DFT results

Sc2Si4O11 (P-1) | r²SCAN+D3(BJ) | volume: 14.3 Å³ per atom
iridium nickel germanide (IrNi7Ge4) (P-3m1, No. 164) | DFT-PBEsol | formation energy: -0.31 eV per atom